First-principles data

1. Ta-Mn compound TaMn in Pm-3m: r2SCAN meta-GGA V/N 14.1 Å^3/atom
2. Cl2I4TeTl2 in C2/m: r²SCAN+rVV10 V/N 35.7 Å^3/atom
3. Nb-Co-Ru compound NbCoRu2 in P4/mmm: r2SCAN meta-GGA V/N 13.8 Å^3/atom
4. europium tin iodide Eu3SnI8 in R-3m: r²SCAN+rVV10 V/N 42.8 Å^3/atom
5. Rb2Ag2ZrSeS3 in P1: r²SCAN+rVV10 V/N 27.6 Å^3/atom
6. Ba2Ca2Sb2Se in I4/mmm: r²SCAN+rVV10 V/N 36.7 Å^3/atom
7. barium indium plutonium oxide Ba2InPuO6 in P-1: r2SCAN meta-GGA V/N 15.6 Å^3/atom
8. BaY5Zn6 in Cmmm: r2SCAN meta-GGA V/N 24.1 Å^3/atom
9. Fe-Co-Rh compound Fe4Co3Rh in P4/mmm: r2SCAN meta-GGA V/N 12.0 Å^3/atom
10. Ru-Rh-Pt compound RuRh6Pt in P4/mmm: r2SCAN meta-GGA V/N 13.9 Å^3/atom
11. MnIn12 in Im-3: r2SCAN meta-GGA V/N 24.9 Å^3/atom
12. sodium iridium sulfide NaIr4S8 in Cm: r2SCAN meta-GGA V/N 18.0 Å^3/atom